At the r²SCAN level, V$_3$CsO$_8$ (space group P2$_1$/m) shows a conduction-band effective mass of 3.10 m_0. At the r²SCAN+rVV10 level, C$_{26}$H$_{20}$FeN$_{10}$O$_4$S$_2$ (space group P$\bar{1}$) shows a conduction-band effective mass of 15.00 m_0. According to r²SCAN+rVV10, schmitterite (UTeO5) (space group Pbcm) has a conduction-band effective mass of 10.00 m_0. According to r²SCAN, Bi$_2$YbO$_4$Br (space group P4/mmm) has a conduction-band effective mass of 32.00 m_0.